Formula & Symmetry & Case & experimental value & Method & Remark & Surface energy [J/m²] \\
\hline
magnesium metavanadate & C2/m, No. 12 & (010) surface plane, slab thickness = 6.9 Å & - & CHGNet 0.3.0 (machine-learned potential) & - & 0.32 \\
β-Si3N4 & P63/m & (0001) surface, 7.3 Å film & Si3N4 (phase not stated): mean surface energy = 1.8 J/m² (clean powder) & PBE+D3(BJ) & doubtful: it includes the strain energy of another functional's geometry & 3.07 \\
TiSiC$_2$ & R3m, No. 160 & (11$\bar{2}$0) surface plane, slab thickness = 8.0 Å & - & PET-MAD-S 1.6 (machine-learned potential) & - & 2.09 \\
MnNi$_2$Ge$_2$ (manganese nickel germanide) & Cmcm, No. 63 & (001) surface plane, slab thickness = 9.9 Å & - & PET-OMat-S (machine-learned potential) & - & 0.83 \\
Co-Cu compound CoCu & P6$_3$/mmc, No. 194 & (10$\bar{1}$0) surface plane, slab thickness = 6.4 Å & - & SevenNet-0 (machine-learned potential) & - & 1.64 \\
AlB2-type magnesium diboride & - & (11$\bar{2}$0) surface plane, slab thickness = 9.1 Å & - & vdW-DF-cx & doubtful: it includes the strain energy of another functional's geometry & 2.95 \\
Au-Cu-Sn compound AuCuSn$_2$ & P$\bar{3}$m1, No. 164 & (10$\bar{1}$0) surface plane, slab thickness = 11.0 Å & - & PET-OMAD-S (machine-learned potential) & - & 0.76 \\
GST124 & R$\bar{3}$m, No. 166 & (10$\bar{1}$1) surface plane, slab thickness = 3.7 Å & - & DFT-PBEsol & - & 0.44 \\
titanium & Fm$\bar{3}$m, No. 225 & (111) surface plane, slab thickness = 14.2 Å & Ti (phase not stated): mean surface energy = 1.7 J/m² (high temperature, printed temperature unit doubtful) & CHGNet 0.3.0 (machine-learned potential) & - & 0.61 \\
PtPdSi$_2$ (platinum palladium silicide) & Pmn2$_1$, No. 31 & (100) surface plane, slab thickness = 3.6 Å & - & DFT-PBE & - & 1.13 \\
TaNb3C4 & R-3m & (11-20) surface, 7.9 Å film & - & DFT-PBEsol & - & 3.51 \\
magnesium metasilicate & R3c, No. 161 & (11$\bar{2}$0) surface plane, slab thickness = 9.7 Å & - & rigid-ion Morse (force field) & - & 1.68 \\